Task: estimate the DD-RSH-CAM result for Sc substituting for Ga (Sc_Ga) in gallium aluminum arsenide Ga₇AlAs₈ (No. 216) (ordered-alloy host, Wyckoff position 24g, coordinated by 4 As atoms (mean bond length 2.46 Å)).
Answer: d_min(Sc–As), q = 0 2.57 Å and off-center displacement of Sc (charge state 0) 0.07 Å

Task: estimate the DD-PBE0 on HSE06 geometries result for Sn on Hf's site next to Ti on Hf's site in monoclinic HfO2 (P21/c) (charge +1, spin 1/2, about C1 symmetry, nucleus: O with 1 Ti at 1.89 Å and 2 Hf at 2.16 to 2.21 Å, 2.58 Å from the atom with the most spin).
Answer: isotropic ¹⁷O HFCC -15.8 MHz, anisotropic ¹⁷O hyperfine coupling constant b (A∥ = a + 2b) -16.1 MHz, oxygen-17 quadrupole coupling constant (QCC) -2.14 MHz and net unpaired spin inside the atomic Voronoi polyhedron 0.097 electrons

Q: What does transition-state theory on r²SCAN+rVV10 give for the reaction Ge-O + CH3OH → Ge-OCH3 + H-O of one molecule with one Ge-O bond in amorphous GeO2 (at one 1.75 Å bond picked for a low transition state, with the attacked Ge bonded to 4 O, and the leaving O to 2 Ge at an angle of 113° to the bond) (remark: not checked against measurements; a learned potential made the glass; may be several orders of magnitude too high; the attacked bond doesn't fully break; no tunnelling or back reaction)?
A: The log10 of the first-order rate constant in s⁻¹ at 25 °C for a molecule adjacent to the bond is 5.7 and the lg r at 25 °C (reaction frequency r per bond in s⁻¹, gas uptake equilibrated at 1 bar) is 5.7.

Task: estimate the r²SCAN result for Sc substituting for Ga at a c-type threading screw dislocation (TSD) in gallium nitride GaN (No. 186) (b = [0001], line direction [0001], lowest-energy core found, one defect every 10.4 Å along the line).
Answer: distance between scandium and its closest atom in the bulk, charge 0 2.06 Å, Löwdin atomic charge on Sc in the bulk (q = 0) 1.21 e and bulk defect relaxation volume (q = 0) 5.7 Å³

Task: estimate the r²SCAN ΔSCF on r²SCAN+rVV10 geometries result for a C atom (bonded to O and 2 C, and to O of the surface) of intact adsorbed hexafluoroacetylacetone (enol) on bare anatase TiO2(101) (coverage 0.86 per nm²) (remark: not checked against measurements; at best metastable, as a reacted form is lower).
Answer: XPS chemical shift of C 1s referenced to C bound to O and 2 C in gaseous Hhfac, with bond lengths to heavy atoms of 1.31, 1.36 and 1.52 Å -0.35 eV, initial-state part of the C 1s shift (relative to C bonded to O and 2 C in gaseous Hhfac, 1.31, 1.36 and 1.52 Å from its heavy neighbours) 0.75 eV and final-state (screening) part of the C 1s shift (relative to C bonded to O and 2 C in gaseous Hhfac, 1.31, 1.36 and 1.52 Å from its heavy neighbours) -1.10 eV

Task: estimate the r²SCAN result for interstitial Ni (Niᵢ) diffusion in calcium fluoride CaF₂ (No. 225) (path: the lowest for long-range travel, charge +2) (remark: not checked against measurements).
Answer: migration energy barrier 2.23 eV

Q: What does HSE06 on r²SCAN geometries give for an O atom (bonded to 4 In; to 3 In without the defect; 2.40 Å from the defect) at an O vacancy (charge +2; the missing O was bonded to 3 In; nearest metals In at 2.0 Å, In at 2.1 Å, In at 2.2 Å, In at 3.4 Å and In at 3.6 Å) in amorphous In₂O₃ (a-In₂O₃) (remark: such values missed their lab check; a learned potential made the glass)?
A: The ¹⁷O quadrupole coupling constant (C_Q) is 4.75 MHz.

Q: What does r²SCAN+rVV10 give for a 3-atom In cluster on bare Si(100), with buckled dimers (p(2×2)) (lowest form found, unreacted with the surface) (remark: this method missed its lab check)?
A: The Eb/n relative to isolated adatoms (positive = attractive) is 0.34 eV, the detachment energy of one atom to an isolated adatom is 0.18 eV and the energy released per atom on forming the adsorbed cluster from free gas-phase atoms (positive if exothermic) is 3.10 eV.

Q: What does r²SCAN with semicore states give for a Ga atom (bonded to 5 O at 1.85 to 2.05 Å) in amorphous phase of In-Ga-Zn-O with 2:3:1 cation stoichiometry (quenched structure 3, no defects) (remark: such values missed their lab check; a learned potential made the glass)?
A: The gallium-71 quadrupolar coupling C_Q is 7.4 MHz.

Q: What does r²SCAN+rVV10 give for a 5-atom Zn cluster on α-cristobalite SiO2(101) with 4.9 F per nm² (unreacted with the surface) (remark: this method missed its lab check; a larger cell may hold a lower, longer shape; the flat form isn't level)?
A: The total energy difference, heaped or upright configuration minus flat-lying configuration is -0.57 eV.

Q: What does LC-ωPBE-D3(BJ)/SMD//B3LYP-D4 give for Si–O bond cleavage in SiF₃-OZr(OH)₃ (zirconium silicate cluster model) by HF in aqueous solution (extra explicit waters: 3, etchant: 1 M, mechanism: associative) (remark: this method missed its lab check; the change with temperature is unreliable; the metal has fewer neighbors than in many solids, so may react far more easily than its film; the metal may hold too few waters; forms with a further bridge, which can be much lower, were left out)?
A: The lg(k/s⁻¹) per bond from Eyring theory at 80 °C and c(etchant) = 1 mol/L is 6.5.

Task: estimate the RPBE//r²SCAN+rVV10 result for the ligand transfer F* + Al(NMe2)3 → NMe2* + AlF(NMe2)2, which hands NMe2 to the added Al atom (originally bonded to 5 F) on α-AlF₃(01-12) with one extra AlF₃ formula unit (surface unit cell of 1.92 nm²) (remark: not checked against measurements).
Answer: E_ads before reaction (negative = bound) -0.44 eV and overall reaction energy for the lowest-energy surface structure found, separated reactants to separated products -0.35 eV